First-principles data

r2SCAN+rVV10 gives one HCl molecule on free-standing monolayer h-BN with a triangular 16-atom hole (ten B and six N) whose 12 rim atoms are replaced by O (the relaxed defect's two sides differ, and one is called the upper, at the transition state for passing through) (remark: within the noise) a 4th highest normal-mode frequency of the guest in the harmonic, frozen-sheet approximation of 42 cm⁻¹, a 5th highest normal-mode frequency of the guest in the harmonic, frozen-sheet approximation of 39 cm⁻¹ and an imaginary frequency along the path in the rigid-sheet approximation of 69 cm⁻¹.

r2SCAN+rVV10 predicts that one Xe atom on free-standing monolayer h-BN with a 13-atom hole (the three rings about one B) whose 9 rim atoms each carry one H (at the transition state for passing through) (remark: within the noise) has a highest harmonic wavenumber of the guest with the sheet frozen of 63 cm⁻¹, an ω_harm of the guest (2nd highest mode, fixed sheet) of 61 cm⁻¹ and a real wavenumber along the path with the sheet held still of 24 cm-1.

r2SCAN+rVV10 gives one S atom on free-standing monolayer h-BN with a four-atom hole (one B and its three neighbours) (at the transition state for passing through) (remark: bonds of the sheet break open) a highest harmonic wavenumber of the guest with the sheet frozen of 572 cm⁻¹ and an ω_harm of the guest (2nd highest mode, fixed sheet) of 472 cm⁻¹.

r2SCAN+rVV10 predicts that one silicon atom on suspended defect-free monolayer 1H-WSe₂ (at the transition state for passing through) (remark: bonds of the sheet break open; new bonds form within the sheet) has a highest harmonic wavenumber of the guest with the sheet frozen of 546 cm⁻¹, an ω_harm of the guest (2nd highest mode, fixed sheet) of 308 cm⁻¹ and a harmonic vib. freq. of the guest (3rd highest, fixed host) of 254 cm⁻¹.

r2SCAN+rVV10 gives one Br atom on free-standing monolayer h-BN with a single B vacancy whose 3 rim atoms are replaced by O (where it lands) (remark: within the noise) a highest harmonic wavenumber of the guest with the sheet frozen of 94 cm⁻¹, an ω_harm of the guest (2nd highest mode, fixed sheet) of 34 cm⁻¹ and a harmonic vib. freq. of the guest (3rd highest, fixed host) of 30 cm⁻¹.

r2SCAN+rVV10 gives one H2O molecule on free-standing graphene with a four-atom hole (one C and its three neighbours) (at the transition state for passing through) a highest harmonic wavenumber of the guest with the sheet frozen of 3935 cm⁻¹, an ω_harm of the guest (2nd highest mode, fixed sheet) of 3811 cm⁻¹, a harmonic vib. freq. of the guest (3rd highest, fixed host) of 1610 cm⁻¹, a 4th highest normal-mode frequency of the guest in the harmonic, frozen-sheet approximation of 514 cm⁻¹, a 5th highest normal-mode frequency of the guest in the harmonic, frozen-sheet approximation of 477 cm⁻¹ and a 6th highest normal-mode frequency of the guest in the harmonic, frozen-sheet approximation of 431 cm⁻¹.

r2SCAN+rVV10 gives unsupported single-layer h-BN containing one N monovacancy (V_N) with a single H atom on it (the relaxed defect's two sides differ, and one is called the upper, where it lands from above) a highest harmonic wavenumber of the guest with the sheet frozen of 2455 cm⁻¹, an ω_harm of the guest (2nd highest mode, fixed sheet) of 1053 cm⁻¹ and a harmonic vib. freq. of the guest (3rd highest, fixed host) of 824 cm⁻¹.